Calculated properties

With DFT (r2SCAN), we obtain for HfCuSi2 [P4/nmm] a ⟨γ⟩_Wulff of 1.75 J m-2, a relative area of the most exposed facet family in the Wulff construction of 39 %, a flatness of the equilibrium crystal habit of 1, a particle elongation (Gibbs–Wulff construction) of 1.07, a Wulff shape sphericity Ψ of 0.95 and a formation energy at a particle size of 5 nm of -0.268 eV/atom.